{"compound": "Al₃MgZn", "space_group": "P2₁/m", "method": "DFT-r2SCAN", "average partial charge on magnesium by Bader partitioning [e]": 1.54, "average partial charge on zinc by Bader partitioning [e]": -1.42, "average partial charge on aluminum by Bader partitioning [e]": -0.04}
{"compound": "Rh₆SbV", "space_group": "P4/mmm", "method": "DFT-r2SCAN", "average partial charge on vanadium by Bader partitioning [e]": 1.32, "average partial charge on rhodium by Bader partitioning [e]": -0.33, "average partial charge on antimony by Bader partitioning [e]": 0.67}
{"compound": "Cu₂Ni₆Pt", "space_group": "C2/m", "method": "DFT-r2SCAN", "average partial charge on nickel by Bader partitioning [e]": 0.07, "average partial charge on platinum by Bader partitioning [e]": -0.67, "average partial charge on copper by Bader partitioning [e]": 0.12}
{"compound": "AgCa₄Ga", "space_group": "P4/mmm", "method": "DFT-r2SCAN", "average partial charge on calcium by Bader partitioning [e]": 1.15, "average partial charge on silver by Bader partitioning [e]": -2.46, "average partial charge on gallium by Bader partitioning [e]": -2.15}
{"compound": "Cu₄Ga₂ScZr", "space_group": "P-6m2", "method": "DFT-r2SCAN", "average partial charge on scandium by Bader partitioning [e]": 1.59, "average partial charge on zirconium by Bader partitioning [e]": 1.58, "average partial charge on copper by Bader partitioning [e]": -0.70, "average partial charge on gallium by Bader partitioning [e]": -0.19}
{"compound": "TlF", "space_group": "Pbcm", "method": "r2SCAN+rVV10", "average partial charge on thallium by Bader partitioning [e]": 0.79, "average partial charge on fluorine by Bader partitioning [e]": -0.79}
{"compound": "LaMgPt₄", "space_group": "F-43m", "method": "DFT-r2SCAN", "average partial charge on lanthanum by Bader partitioning [e]": 1.58, "average partial charge on magnesium by Bader partitioning [e]": 1.54, "average partial charge on platinum by Bader partitioning [e]": -0.78}
{"compound": "GeHfRhRu", "space_group": "I-4m2", "method": "DFT-r2SCAN", "average partial charge on hafnium by Bader partitioning [e]": 1.67, "average partial charge on ruthenium by Bader partitioning [e]": -0.80, "average partial charge on rhodium by Bader partitioning [e]": -0.85, "average partial charge on germanium by Bader partitioning [e]": -0.02}